## cubic Laves phase LaAl2 (space group Fd-3m), Cd substituting for Al, 1 in 32
HSE06 results
mean density of states in a window of roughly ±0.4 eV centred on EF: 0.449 states/eV per atom

## La4Ni3Sb8 (space group P-4m2), neutral Ni vacancy (site 2 of 3), 30-atom cell
PBEsol results
remark: doubtful
mean density of states in a window of roughly ±0.4 eV centred on EF: 0.605 states/eV per atom

## Sc4GeAsTe2 (space group P2/m, #10), neutral V_Ge, cell size N_atoms = 32
PBEsol results
mean density of states in a window of roughly ±0.4 eV centred on EF: 0.422 states/eV per atom

## Cs3PtO4 (space group I4/mmm, #139)
BEEF-vdW results
mean density of states in a window of roughly ±0.4 eV centred on EF: 0.959 states/eV per atom

## Ti2NbMo5 (space group I4/mmm, #139), neutral Mo_Nb, cell size N_atoms = 32
r²SCAN results
mean density of states in a window of roughly ±0.4 eV centred on EF: 0.957 states/eV per atom

## MoReS3Se (space group Pmm2, #25), Ga_Re (next to 4 S and 2 Se), on 1 of 4 sublattice sites
HISS results
mean density of states in a window of roughly ±0.4 eV centred on EF: 0.220 states/eV per atom

## Ti3Mo13 (space group Amm2, #38), neutral Mo_Ti (next to 11 Mo and 3 Ti), cell size N_atoms = 32
PBEsol results
mean density of states in a window of roughly ±0.4 eV centred on EF: 0.587 states/eV per atom

## IrCuAl2 (space group Cmme, #67), Ga_Al (14-fold site), on 1 of 24 sublattice sites
PBEsol results
mean density of states in a window of roughly ±0.4 eV centred on EF: 0.097 states/eV per atom

## Ba4Zn4N (space group I4/mmm, #139)
r2SCAN+D4+SOC results
mean density of states in a window of roughly ±0.4 eV centred on EF: 0.687 states/eV per atom

## Sr2Zn4GeSi3 (space group P-4m2), In substituting for Si (4-fold site), 1 in 12
HSEsol results
remark: doubtful
mean density of states in a window of roughly ±0.4 eV centred on EF: 0.146 states/eV per atom

## Si4CGe3 (space group P-4m2, #115), neutral V_Ge (site 1 of 2), cell size N_atoms = 64
GFN1-xTB (tight binding) results
mean density of states in a window of roughly ±0.4 eV centred on EF: 0.090 states/eV per atom

## PtCu6Zn (space group P4/mmm), neutral Zn vacancy, 32-atom cell
LDA results
mean density of states in a window of roughly ±0.4 eV centred on EF: 0.299 states/eV per atom

## LaScGa6 (space group P4/mmm, #123)
HSE12s results
mean density of states in a window of roughly ±0.4 eV centred on EF: 0.372 states/eV per atom

## Mg7Ga4 (space group P-6m2, #187), neutral Mg_i, cell size N_atoms = 33
r2SCAN+SOC results
mean density of states in a window of roughly ±0.4 eV centred on EF: 0.296 states/eV per atom

## CaHf3Pd12 (space group P4/mmm, #123), neutral V_Hf (site 1 of 2), cell size N_atoms = 32
r²SCAN results
mean density of states in a window of roughly ±0.4 eV centred on EF: 0.600 states/eV per atom

## Y2FeIr4P3 (space group C222, #21), Co_Ir (site 2 of 3), on 1 of 12 sublattice sites
HSE06 results
mean density of states in a window of roughly ±0.4 eV centred on EF: 0.275 states/eV per atom
spin polarisation near the Fermi level: -7.38 %
net spin magnetisation per cell: 8.751 Bohr magnetons
maximum local spin moment: 3.119 Bohr magnetons

## Nb4Mo5 (space group I4/mmm, #139)
r2SCAN+rVV10+SOC results
mean density of states in a window of roughly ±0.4 eV centred on EF: 0.577 states/eV per atom

## Ti4InN2S (space group Amm2, #38)
PBEsol results
mean density of states in a window of roughly ±0.4 eV centred on EF: 0.486 states/eV per atom

## Pt2AuTe3 (space group P-3m1)
r2SCAN+SOC results
mean density of states in a window of roughly ±0.4 eV centred on EF: 0.380 states/eV per atom

## rock-salt zirconium nitride (space group Fm-3m, #225), Se_N, on 1 of 27 sublattice sites
r2SCAN+D3(BJ)-ATM results
mean density of states in a window of roughly ±0.4 eV centred on EF: 0.328 states/eV per atom

## Cu2Sb-type manganese aluminum germanide, As_Al, on 1 of 8 sublattice sites
mBEEF results
mean density of states in a window of roughly ±0.4 eV centred on EF: 0.445 states/eV per atom
spin polarisation near the Fermi level: 9.93 %
net spin magnetisation per cell: 21.61 Bohr magnetons
maximum local spin moment: 2.996 Bohr magnetons

## Cs4CaF5 (space group I4/m, #87), neutral Ca_i, cell size N_atoms = 30
PBEsol results
mean density of states in a window of roughly ±0.4 eV centred on EF: 0.228 states/eV per atom

## La5Al2Sn (space group I4/mcm)
PBEsol results
mean density of states in a window of roughly ±0.4 eV centred on EF: 1.186 states/eV per atom

## Pt2AgB (space group P21/m, #11), Zn_Ag, on 1 of 8 sublattice sites
BLYP results
mean density of states in a window of roughly ±0.4 eV centred on EF: 0.264 states/eV per atom

## Pd2AuSn4 (space group R-3m)
r2SCAN+rVV10 results
mean density of states in a window of roughly ±0.4 eV centred on EF: 0.337 states/eV per atom

## La2Zr2BiSb (space group Fmm2, #42)
r²SCAN results
mean density of states in a window of roughly ±0.4 eV centred on EF: 1.129 states/eV per atom
arithmetic mean of the Voigt and Reuss shear moduli: 32.24 GPa
Hill Young's modulus EH: 83.98 GPa
νH: 0.302
polycrystalline longitudinal elastic wave velocity vl: 3.875 km s⁻¹
transverse acoustic velocity vT in polycrystalline form: 2.063 km s⁻¹

## GdPd2Ge2 (space group Fmmm, #69)
HSE06 results
mean density of states in a window of roughly ±0.4 eV centred on EF: 0.385 states/eV per atom
spin polarisation near the Fermi level: -6.81 %
maximum local spin moment: 7.138 Bohr magnetons

## BaCoSi2 (space group Pmmn), Y substituting for Ba, 1 in 8
r²SCAN results
mean density of states in a window of roughly ±0.4 eV centred on EF: 0.498 states/eV per atom

## PdCuIn4 (space group I422, #97), Au_Pd, doped with 25% gold
WC results
mean density of states in a window of roughly ±0.4 eV centred on EF: 0.389 states/eV per atom

## Ca2RhPt3 (space group R-3m, #166), neutral O_i, cell size N_atoms = 24
r²SCAN results
mean density of states in a window of roughly ±0.4 eV centred on EF: 0.472 states/eV per atom

## Nb2MoGe2 (space group P4/mbm, #127)
PBEsol results
mean density of states in a window of roughly ±0.4 eV centred on EF: 0.656 states/eV per atom
arithmetic mean of the Voigt and Reuss shear moduli: 104.5 GPa
Hill Young's modulus EH: 267.4 GPa
elastic constant C11: 331.8 GPa
elastic constant C12: 154.1 GPa
elastic constant C13: 145.3 GPa

## Fe12B5Si (space group Immm, #71), neutral V_Fe (14-fold site), cell size N_atoms = 36
HSE06 results
remark: doubtful: the cells may differ in a second way, such as a distortion that only some of them made, so their differences needn't come from the stated change
mean density of states in a window of roughly ±0.4 eV centred on EF: 0.290 states/eV per atom
spin polarisation near the Fermi level: -26.01 %
net spin magnetisation per cell: 60.22 Bohr magnetons
maximum local spin moment: 3.053 Bohr magnetons